{"compound": "hydroxylated (0001) surface of α-quartz SiO2 with 9.7 geminal silanol groups nm⁻²", "system": "etch step (*O)2Si(OH)2 + SF4(g) → (*O)2SiF(OH) + SF3(OH)(g) (SF4 replacing OH), A = 1.44 nm² per surface cell", "method": "r²SCAN+rVV10", "remark": "this method missed its lab check on barriers", "activation barrier (from the adsorbed state) [eV]": 0.91, "transition-state energy (relative to the separated reactants) [eV]": 0.59, "reverse barrier (from the adsorbed products) [eV]": 0.85, "overall barrier (largest rise from any state to a later one, desorption included) [eV]": 0.91}